Calculated properties

| Compound | Symmetry | Theory | Density of states within about 0.2 eV of the Fermi level [states/eV per atom] |
|---|---|---|---|
| La2AgCuSi2 | P-6m2 | SCAN | 0.448 |